DFT results

Crystal, Space group, System, Functional, Average nearest-neighbor distance [Å], Height difference between the highest and lowest nuclei in the film [Å], Minimum interatomic distance [Å]
RuRh2Co (11-20) surface, R-3m, 4.0 Å thick film, DFT (PBEsol), 2.441, 2.474, 2.215